Calculated properties

## TiNbCN (I-4m2, tetragonal)
GGA-PBEsol results
density of states within about 0.4 eV of the Fermi level: 0.347 states/eV per atom
energy of mixing from NbTiN2 and NbTiC2 in the P4/mmm structure: -29.48 meV/atom

## ZnAl6 (R-3m), neutral N interstitial, 28-atom cell
GGA-PBE results
density of states within about 0.4 eV of the Fermi level: 0.355 states/eV per atom

## VMoSeTe3 (P3m1, trigonal), bromine substitutional on tellurium (Br_Te) (site 1 of 3), 1 out of 12
DFT-LDA results
remark: doubtful: the average over energy may be far from the value at the Fermi level itself, and can even change the other way
density of states within about 0.4 eV of the Fermi level: 0.493 states/eV per atom

## PdPtSi2 (P21/m, monoclinic), neutral native palladium interstitial (Pd_i), biaxially strained by -3% in the (010) plane (ordered-cell indices), supercell of 32 atoms
GGA-PBEsol results
density of states within about 0.4 eV of the Fermi level: 0.221 states/eV per atom

## Cu2STe (P4mm, tetragonal), antimony substitutional on sulfur (SbS), 6.25% Sb doping
r2SCAN+D4 results
density of states within about 0.4 eV of the Fermi level: 0.514 states/eV per atom

## fluorite-type Al2Pt, neutral aluminum antisite on the platinum site (AlPt), supercell of 24 atoms
optB88-vdW results
density of states within about 0.4 eV of the Fermi level: 0.371 states/eV per atom

## Cd3GeS4 (R3m, rhombohedral), gallium substitutional on germanium (GaGe), 1 out of 4
GGA-PBE results
density of states within about 0.4 eV of the Fermi level: 0.099 states/eV per atom

## TiTaSi4 (F222), Ga substituting for Si (14-fold site), 1 in 24
GGA-PBEsol results
density of states within about 0.4 eV of the Fermi level: 0.265 states/eV per atom

## Ti2C (I41/amd, tetragonal), oxygen substitutional on carbon (OC), 1 out of 8
GGA-PBEsol results
density of states within about 0.4 eV of the Fermi level: 0.573 states/eV per atom

## TaSe2 (P63/mmc, hexagonal), vanadium substitutional on tantalum, 1 out of 8
GGA-PBE results
density of states within about 0.4 eV of the Fermi level: 0.580 states/eV per atom
spin polarisation near the Fermi level: -0.28 %
net spin moment of the cell: 2.184 μB
largest spin moment on one atom: 1.600 μB

## Ni2FeO4 (Fd-3m, cubic)
RPBE results
remark: doubtful
density of states within about 0.4 eV of the Fermi level: 0.775 states/eV per atom

## CoNb4Si (P4/mcc, tetragonal)
AM05 results
density of states within about 0.4 eV of the Fermi level: 0.895 states/eV per atom

## FeLiP (P4/nmm, tetragonal)
r²SCAN results
density of states within about 0.4 eV of the Fermi level: 0.538 states/eV per atom

## WMo3N4 (P3m1), O substituting for N (site 8 of 8), 12.5% O
optB88-vdW results
density of states within about 0.4 eV of the Fermi level: 0.445 states/eV per atom

## ZnLi3 (Fm-3m, cubic), arsenic substitutional on zinc (AsZn), 1 out of 8
r²SCAN results
density of states within about 0.4 eV of the Fermi level: 0.355 states/eV per atom

## Ni8Ge5Si3 (Pm, monoclinic), copper substitutional on germanium (CuGe) (site 5 of 5), 1 out of 10
GGA-PBE results
density of states within about 0.4 eV of the Fermi level: 0.322 states/eV per atom

## Pt2CoSi6 (Immm, orthorhombic)
GGA-PBE results
density of states within about 0.4 eV of the Fermi level: 0.177 states/eV per atom

## TaHfBa2O6 (P4/mmm, tetragonal), nitrogen substitutional on oxygen (NO) (next to 2 Ta), 16.7% N doping
GGA-PBEsol results
density of states within about 0.4 eV of the Fermi level: 0.000 states/eV per atom

## In4Te3 (R-3m, rhombohedral), neutral vacancy on the tellurium sublattice (VTe) (site 2 of 2), supercell of 28 atoms
GGA-PBEsol results
density of states within about 0.4 eV of the Fermi level: 0.398 states/eV per atom

## In4GaSb5 (R3m), Te substituting for Sb (site 3 of 5), 20% Te
GGA-PBEsol results
remark: doubtful
density of states within about 0.4 eV of the Fermi level: 0.277 states/eV per atom

## HgCa (Cmmm, orthorhombic), neutral vacancy on the mercury sublattice (VHg), (110)-oriented, in-plane biaxial strain of +1%, supercell size 32 atoms
r²SCAN results
remark: doubtful
density of states within about 0.4 eV of the Fermi level: 0.570 states/eV per atom

## Sn2GeSi7 (Cm, monoclinic), neutral germanium antisite on the tin site (GeSn) (next to 1 Ge and 3 Si), supercell of 30 atoms
AM05 results
density of states within about 0.4 eV of the Fermi level: 0.080 states/eV per atom

## Ti4GeSi7 (C2, monoclinic), gallium substitutional on silicon (GaSi) (site 1 of 5), 14.3% Ga doping
MS2 results
density of states within about 0.4 eV of the Fermi level: 0.424 states/eV per atom

## tetragonal YBa2Cu3O6 (P4/mmm), C substituting for O (6-fold site), 8.33% C
r²SCAN results
density of states within about 0.4 eV of the Fermi level: 0.157 states/eV per atom